| crystal | space group | case | theory | mean electron effective mass [m_e] |
|---|---|---|---|---|
| ScLuSi<sub>2</sub>O<sub>7</sub> | C2 | (010) biaxial strain, ε<sub>∥</sub> = +1.6%, ε<sub>⊥</sub> = 0 | DFT (PBE) | 2.59 |
| Ge<sub>3</sub>Si<sub>3</sub>N<sub>8</sub> | P-6 | biaxially strained by +0.75% in the (0001) plane | DFT (PBE) | 0.35 |